Calculations on C₄H₆Cl₄Cu₄N₄ (P2₁/c) with r2SCAN+rVV10 yield a conduction-band effective mass at 6° from [101] of 5.2 m0, an electron effective mass along a direction 26° from [100] of 8.4 m0 and an electron effective mass m_e* along the b direction of 9.6 m0.
Calculations on SbNS (P2₁/c) with r2SCAN+rVV10 yield an electron effective mass m_e* along the b direction of 0.33 m0 and an electron mass parallel to the c-axis of 0.78 m0.
With r2SCAN+U, we obtain for VCrGaO₆ (P4₂nm) an electron effective mass in the ab plane of 3.1 m0 and an electron mass parallel to the c-axis of 17 m0.
With r2SCAN+rVV10, we obtain for OsCs₂Br₅Cl (I4mm) an electron effective mass in the ab plane of 17 m0 and an electron mass parallel to the c-axis of 16 m0.